* reaction Ti(N(CH3)2)3(Cp)* + H* → Ti(N(CH3)2)2(Cp)* + HN(CH3)2* on Si-terminated TiSi(210) (axes b < c < a): RPBE//rev-vdW-DF2 (remark: this method puts whole depositions too far uphill) ΔE$_{r}$ (each adsorbed species calculated separately) -0.98 eV